We ran PBEsol on a neutral Ga vacancy (next to 4 Sb) in Ga7P3As2Sb2 in Cm (42-atom cell) and found that its mean outward shift of the defect site's first shell of neighbours is -0.408 Å and its largest shift of a host atom is 0.432 Å.